With DD-r²SCANH with spin-orbit coupling, we obtain for Sr3Mg4ON4 (P2/m) an offset of the lowest direct gap above the band gap computed with DD-r²SCANH of 0.13 eV.